| Compound | Space group | Case | Theory | Remark | Result |
|---|---|---|---|---|---|
| cubic BaKP | F-43m, no. 216 | - | CAM-B3LYP | - | Poisson's ratio ν_H in the Hill approximation 0.279; polycrystalline longitudinal sound velocity 3.848 km/s; shear sound speed (polycrystalline) 2.131 km/s; θ_D from the mean sound velocity 211.0 K |
| L11 CuPt | R-3m, no. 166 | -1.6% (10-10) biaxial strain | LDA | - | average DOS within approximately ±0.2 eV of the Fermi level 0.408 states/eV per atom; mean magnitude of the group velocity on the Fermi surface 7.628 10⁵ m/s; strain energy per atom 8.493 meV per atom; mean in-plane normal stress in the tension-positive convention -6.535 GPa |
| rhombohedral AuLi3Cl4 | R3m, no. 160 | - | HSE06 | - | enthalpy of formation -1.44 eV per atom |
| Y2Zn2Tl | P4/mbm | - | PET-OMAD-S (machine-learned potential) | - | Hill-averaged shear modulus G_H 35.87 GPa; Young's modulus (Voigt–Reuss–Hill average) 90.52 GPa; elastic stiffness c11 108.9 GPa; elastic stiffness c12 37.40 GPa; elastic stiffness c13 47.64 GPa; elastic stiffness c33 87.65 GPa |
| hexagonal Ga2Cd3Sr | P6/mmm, no. 191 | - | rMS-RPBEl | - | enthalpy of formation -0.21 eV per atom |
| orthorhombic BiAsSe | Pnma, no. 62 | - | r²SCAN | - | cell volume per atom 27.5 Å3/atom |
| tetragonal Ag3Mg2Ba | P4/mmm, no. 123 | - | HSE06 | without LO-TO splitting | highest phonon wavenumber at q = 0 (without LO–TO splitting) 205 cm-1 |
| rhombohedral NiMnTe | R3m, no. 160 | cell parameters taken from MnPdTe | HSE06 | - | net spin moment 0.00 μB/atom |